Calculated properties

crystal & symmetry & theory & remark & conduction-band effective mass [m₀] \\
\hline
NaLiBe2Sb2 & P-3m1 & TASK & doubtful & 0.38 \\
CsK2F3 & P-3m1 & WC & - & 0.46 \\
rhombohedral RhAl$_{3}$S$_{6}$ & R$\bar{3}$ & r2SCAN & - & 0.70 \\
Pb4S3Se & I4/mmm & LDA & - & 0.14 \\
monoclinic Sr$_{2}$Ca$_{2}$Pb$_{2}$P$_{2}$BiSb & Cm & PBEsol & doubtful: the gap is so narrow that the bands may be inverted & 0.42 \\
orthorhombic Ga$_{2}$Al$_{4}$Sb$_{3}$As$_{3}$ & Pmm2 & LDA & - & 0.15 \\
monoclinic Mg$_{2}$CdHgZnS$_{5}$ & Cm & r2SCAN & - & 0.22 \\
rhombohedral In$_{4}$GaAsP$_{4}$ & R3m & r2SCAN & - & 0.07 \\
tetragonal Li$_{2}$Ca$_{2}$AsP & P$\bar{4}$m2 & r2SCAN & doubtful & 0.62 \\
trigonal Mg$_{2}$Sc$_{2}$S$_{2}$Se$_{3}$ & P$\bar{3}$m1 & rVV10 & - & 4.27 \\
trigonal InAlBP$_{3}$ & P3m1 & LDA & doubtful: the gap is so narrow that the bands may be inverted & 0.24 \\
tetragonal In$_{2}$Al$_{2}$AsSb$_{3}$ & P$\bar{4}$m2 & LDA & doubtful: the gap is so narrow that the bands may be inverted & 0.03 \\